First-principles data

a-InGaZnO₄ (low density, 5.53 g/cc), O atom (bonded to 3 In and 1 Zn; 2.66 Å from the defect) at an O vacancy (charge 0; the missing O was bonded to 3 In; nearest metals In at 1.8 Å, In at 2.3 Å, In at 2.3 Å, Ga at 3.6 Å and Zn at 3.6 Å) / HSE06 on r2SCAN geometries (remark: such values missed their lab check; a learned potential made the glass) / C_Q(¹⁷O) 2.06 MHz